DFT results

rhombohedral ZnGeTi$_{2}$O$_{6}$ in No. 146 ((0001)-plane biaxial strain: -3%, cell clamped out of plane) was studied in r²SCAN (remark: doubtful), where its electron effective mass m* equals 1.92 m₀. Within PBE+D3(BJ), S in P3121 (remark: doubtful) is found to have a unit-cell edge length a of 4.284 Å. orthorhombic MgSiAs$_{2}$O$_{8}$ in No. 38 was studied in PBEsol (remark: doubtful), where its hole effective mass (harmonic mean over directions) equals 2.899 m₀. rhombohedral ordered In$_{0.25}$Ga$_{0.75}$Sb in No. 160 (external pressure of 8 GPa) was studied in r²SCAN, where its average volume per atom equals 27.0 Å³ per atom. Within PBEsol, CdZnSe2 in P3m1 (at 6 GPa) is found to have a unit-cell edge length a of 3.994 Å, a c-axis lattice parameter of 6.693 Å, a crystal density of 6.028 g/cm^3 and a nearest-neighbor distance averaged over all atoms of 2.425 Å. tetragonal Li$_{2}$TaPO$_{6}$ in No. 83 (external pressure of 4 GPa) was studied in PBE, where its unit-cell edge length a equals 4.987 Å, its c-axis lattice parameter equals 3.823 Å, its crystal density equals 5.620 g/cm^3, its nearest-neighbor distance averaged over all atoms equals 1.874 Å, its shortest Li–neighbor distance in the first coordination shell equals 2.333 Å and its first-shell Li bond distance (max.) equals 2.493 Å. hexagonal GdSiNO$_{2}$ in No. 193 was studied in PBE+U, where its formation enthalpy equals -1.80 eV atom⁻¹. rhombohedral Ge$_{2}$Nb$_{3}$C$_{3}$Sn$_{2}$ in No. 160 was studied in optB88-vdW, where its density of states within about 0.2 eV of the Fermi energy equals 0.685 states/eV per atom. tetragonal BaTiGe in No. 129 (ε$_{biax}$ = -1.6% in the (001) plane) was studied in SevenNet-l3i5 (machine-learned potential), where its average volume per atom equals 30.9 Å³ per atom. Within HSEsol, Y2Al3BN6 in Cm (at 1.5 GPa) is found to have a theoretical energy gap of 3.29 eV. Within SevenNet-l3i5 (machine-learned potential), YSc4InN6 in C2 is found to have a lowest optical phonon frequency at Γ (imaginary shown as negative) of 134.6 cm^-1. Within PET-OMat-S+D3(BJ) (machine-learned potential), trigonal ordered Si$_{0.5}$Ge$_{0.5}$ in No. 156 (-1% [1$\bar{1}$00] uniaxial strain) is found to have an energy relative to the unstrained structure of 0.859 meV per atom and a uniaxial tensile stress (negative in compression) of -1.330 GPa. Within HSE06, a 2D sheet of SnSc$_{2}$Te$_{4}$ is found to have a theoretical minimum direct band gap of 1.481 eV. Within LDA, monoclinic Cr$_{3}$Se$_{4}$ (-0.8% [010] uniaxial strain) is found to have a total magnetic moment per atom of 1.42 μ_B/atom. hexagonal TaMoS$_{4}$ in No. 187 was studied in PET-OMat-S (machine-learned potential) (remark: doubtful: it includes the strain energy of another functional's geometry), where its formation enthalpy equals -0.94 eV atom⁻¹. orthorhombic In$_{2}$GaAs$_{3}$ in No. 44 (using the In$_{2}$GaP$_{3}$ cell parameters) was studied in PBE (remark: without LO-TO splitting), where its highest Γ-point phonon frequency equals 281 cm^-1.